Compound, System, Method, Remark, Distance from Ru to its nearest bonded Al neighbour [Å], Distance from Ru to its farthest bonded Al neighbor [Å], min. Ru-Ru bond distance [Å], d_max(Ru–Ru) [Å], Surface–adsorbate Ru–Mo bond length [Å]
pristine RuAl (110) facet, "surface Ru atom (bonded to 6 Al and 4 Ru, and to Mo of the adsorbate; 0.3 Å below the adsorbate-free surface's top heavy atom) beside intact adsorbed MoF6, adsorbed at an areal density of 1.00/nm²", r²SCAN+rVV10, "partly dissociated, with a bond stretched by over 18%; at best metastable, as a reacted form is lower", 2.45, 2.74, 2.66, 2.99, 2.30